First-principles data

[PBEsol + Landauer transport] substitutional Zn on Ni sites at the Σ3 (111)[1-10] STGB in CsCl-structured NiAl, segregant areal density 7.04 nm^-2 (remark: the same calculation in r2SCAN missed its lab check on pure metals' clean boundaries; may not be converged): segregation-induced change in GB specific resistance = 0.245 fΩ m², AR = 0.924 fΩ m², mean electron reflection probability = 50.1 %, ballistic Landauer conductance per unit area = 0.5418 ×10¹⁵ S/m²
[LAK + Landauer transport] Ru at the Σ7 (321)[-111] symmetric tilt grain boundary in bcc Mo, substituting for Mo, 5.38 solute atoms per nm² (remark: the same calculation in r2SCAN missed its lab check on pure metals' clean boundaries; the solute changed the boundary's structure; may not be converged): segregation-induced change in GB specific resistance = 0.13 fΩ m², AR = 0.932 fΩ m², mean electron reflection probability = 51.7 %, ballistic Landauer conductance per unit area = 0.5543 ×10¹⁵ S/m²
[PBEsol + Landauer transport] Ni solute at the (11-21)[1-100] STGB in hcp Ru, replacing Ru, 4.77 solute atoms per nm² (remark: the same calculation in r2SCAN missed its lab check on pure metals' clean boundaries; may not be converged): segregation-induced change in GB specific resistance = 0.046 fΩ m², AR = 0.443 fΩ m², mean electron reflection probability = 41.0 %, ballistic Landauer conductance per unit area = 0.9236 ×10¹⁵ S/m²
[PBEsol + spin-orbit coupling + Landauer transport] Ru-doped Σ5 (310)[001] symmetric tilt grain boundary in fcc Ir, replacing Ir, 1.07 solute atoms per nm² (remark: the same calculation in r2SCAN missed its lab check on pure metals' clean boundaries; may not be converged): segregation-induced change in GB specific resistance = 0.008 fΩ m², AR = 0.834 fΩ m², mean electron reflection probability = 62.0 %, ballistic Landauer conductance per unit area = 0.7427 ×10¹⁵ S/m²
[r2SCAN + Landauer transport] Ti substituting for Al at the Σ5 (310)[001] symmetric tilt grain boundary in θ-CuAl2, segregant areal density 2.2 nm^-2 (remark: this method missed its lab check on pure metals' clean boundaries; may include another fault beside the boundary; may not be converged): segregation-induced change in GB specific resistance = 0.331 fΩ m², AR = 0.833 fΩ m², mean electron reflection probability = 43.5 %, ballistic Landauer conductance per unit area = 0.5221 ×10¹⁵ S/m²
[PBEsol + Landauer transport] C substituting for Si at the Σ9 (221)[1-10] symmetric tilt grain boundary in fluorite CoSi2, 0.79 solute atoms per nm² (remark: the same calculation in r2SCAN missed its lab check on pure metals' clean boundaries; may not be converged): segregation-induced change in GB specific resistance = 0.34 fΩ m², AR = 2.23 fΩ m², mean electron reflection probability = 64.7 %, ballistic Landauer conductance per unit area = 0.2897 ×10¹⁵ S/m²
[LDA + Landauer transport] Co at the Σ7(321)[-111] symmetric tilt GB in fcc Cu, replacing Cu, 4.18 solute atoms per nm² (remark: the same calculation in r2SCAN missed its lab check on pure metals' clean boundaries; the solute hardly binds there; the solute's site lies off the boundary plane; the functionals differ widely on the added resistance; what a magnetic solute adds depends strongly on the functional; may not be converged): segregation-induced change in GB specific resistance = 0.332 fΩ m², AR = 0.483 fΩ m², mean electron reflection probability = 35.7 %, ballistic Landauer conductance per unit area = 0.7382 ×10¹⁵ S/m²
[PBEsol + Landauer transport] S solutes at the coherent Σ3 (112) twin, tilt axis [1-10], in bcc W, replacing W, 8.13 solute atoms per nm² (remark: the same calculation in r2SCAN missed its lab check on pure metals' clean boundaries; the solute changed the boundary's structure; may not be converged): segregation-induced change in GB specific resistance = 1.14 fΩ m², AR = 2.11 fΩ m², mean electron reflection probability = 66.0 %, ballistic Landauer conductance per unit area = 0.3131 ×10¹⁵ S/m²
[PBEsol + Landauer transport] Ta impurity at the fcc Rh Σ9 (114)[1-10] symmetric tilt GB, replacing Rh, 0.82 solute atoms per nm² (remark: the same calculation in r2SCAN missed its lab check on pure metals' clean boundaries; may not be converged): segregation-induced change in GB specific resistance = 0.040 fΩ m², AR = 0.459 fΩ m², mean electron reflection probability = 52.0 %, ballistic Landauer conductance per unit area = 1.132 ×10¹⁵ S/m²
[r2SCAN + Landauer transport] Ru_Al substitutional defect at the Σ11 (113)/[1-10] symmetric tilt GB in L1₂ Al3Sc, segregant areal density 1.81 nm^-2 (remark: this method missed its lab check on pure metals' clean boundaries; the solute hardly binds there; the solute's site lies off the boundary plane; the functionals differ widely on the added resistance; may not be converged): segregation-induced change in GB specific resistance = 0.040 fΩ m², AR = 1.78 fΩ m², mean electron reflection probability = 50.5 %, ballistic Landauer conductance per unit area = 0.2839 ×10¹⁵ S/m²
[r2SCAN + Landauer transport] Mn substituting for Si at the (111) twin boundary in MnP-type NiSi, 0.88 solute atoms per nm² (remark: this method missed its lab check on pure metals' clean boundaries; the solute hardly binds there; the solute's site lies off the boundary plane; what a magnetic solute adds depends strongly on the functional; may not be converged): segregation-induced change in GB specific resistance = 0.040 fΩ m², AR = 1.59 fΩ m², mean electron reflection probability = 49.3 %, ballistic Landauer conductance per unit area = 0.3103 ×10¹⁵ S/m²
[LDA + Landauer transport] Mn substituting for Ti at the (113) twin boundary in C54 TiSi2, 1.4 solute atoms per nm², with a the shortest axis and c the longest (remark: the same calculation in r2SCAN missed its lab check on pure metals' clean boundaries; what a magnetic solute adds depends strongly on the functional; the functionals differ on the solute's moment; may not be converged; its magnetic state is unsure): segregation-induced change in GB specific resistance = 0.24 fΩ m², AR = 1.91 fΩ m², mean electron reflection probability = 53.3 %, ballistic Landauer conductance per unit area = 0.2798 ×10¹⁵ S/m²
[r2SCAN + Landauer transport] RuAl bicrystal (CsCl structure type) with Al atoms replaced by Co at its Σ9 (221)[1-10] symmetric tilt boundary, segregant areal density 3.75 nm^-2 (remark: this method missed its lab check on pure metals' clean boundaries; what a magnetic solute adds depends strongly on the functional; may not be converged): segregation-induced change in GB specific resistance = 0.367 fΩ m², AR = 1.22 fΩ m², mean electron reflection probability = 62.6 %, ballistic Landauer conductance per unit area = 0.5145 ×10¹⁵ S/m²
[LAK + Landauer transport] Ti at the Σ19 (331)[1-10] symmetric tilt grain boundary in fcc Al, replacing Al, 2.88 solute atoms per nm² (remark: the same calculation in r2SCAN missed its lab check on pure metals' clean boundaries; may not be converged): segregation-induced change in GB specific resistance = 0.273 fΩ m², AR = 0.655 fΩ m², mean electron reflection probability = 46.9 %, ballistic Landauer conductance per unit area = 0.7155 ×10¹⁵ S/m²